{"formula": "LaZn2", "sg": "Fd-3m", "xc": "r²SCAN", "reflectance trough wavelength [nm]": 700, "reflectivity at the dip [%]": 63}
{"formula": "AsAu4Ca", "sg": "F-43m", "xc": "r²SCAN", "reflectance trough wavelength [nm]": 490, "reflectivity at the dip [%]": 47}
{"formula": "HfZrCTe", "sg": "R3m", "xc": "r²SCAN", "reflectance trough wavelength [nm]": 470, "reflectivity at the dip [%]": 36}
{"formula": "AlCuScY", "sg": "F-43m", "xc": "r²SCAN", "reflectance trough wavelength [nm]": 420, "reflectivity at the dip [%]": 39}
{"formula": "CeAm2N3", "sg": "Immm", "xc": "r²SCAN", "reflectance trough wavelength [nm]": 660, "reflectivity at the dip [%]": 23}
{"formula": "Be2Cu", "sg": "Fd-3m", "xc": "r²SCAN", "reflectance trough wavelength [nm]": 490, "reflectivity at the dip [%]": 40}
{"formula": "MgAuGa2", "sg": "Cmcm", "xc": "r²SCAN", "reflectance trough wavelength [nm]": 600, "reflectivity at the dip [%]": 61}
{"formula": "CrHfN", "sg": "P4/nmm", "xc": "r²SCAN", "reflectance trough wavelength [nm]": 740, "reflectivity at the dip [%]": 40}
{"formula": "Ba3Bi4In4", "sg": "Immm", "xc": "r2SCAN+rVV10", "reflectance trough wavelength [nm]": 650, "reflectivity at the dip [%]": 51}
{"formula": "Cu3LiMnSe4", "sg": "P-43m", "xc": "r²SCAN", "reflectance trough wavelength [nm]": 390, "reflectivity at the dip [%]": 16}
{"formula": "Au4Ga2In2Sr3", "sg": "P-3m1", "xc": "r²SCAN", "reflectance trough wavelength [nm]": 490, "reflectivity at the dip [%]": 49}
{"formula": "GdCuSi", "sg": "P63/mmc", "xc": "r²SCAN", "reflectance trough wavelength [nm]": 440, "reflectivity at the dip [%]": 32}